compound, symmetry, system, method, remark, surface energy σ [J/m²]
RuO2, Pa-3, "(001) surface, 4.8 Å film", PBEsol, -, 1.7
trigonal BaSi2, "P-3m1, #164", "(11-20)-oriented surface, 10.2 Å thin film", r2SCAN, doubtful: it includes the strain energy of another functional's geometry, 0.5
ordered Zr0.5Ti0.5Si, "Pmn21, #31", "(100)-oriented surface, 9.3 Å thin film", RPBE, doubtful: it includes the strain energy of another functional's geometry, 1.7
NiPt, "R-3m, #166", "(10-10)-oriented surface, 3.9 Å thin film", EAM (force field), -, 2.7